First-principles data

* Ru2Si in Fd-3m, no. 227: r2SCAN meta-GGA volume 13.1 Å³/atom
* AcCsGeS4 in P2_1/m, no. 11: r²SCAN+rVV10 volume 29.5 Å³/atom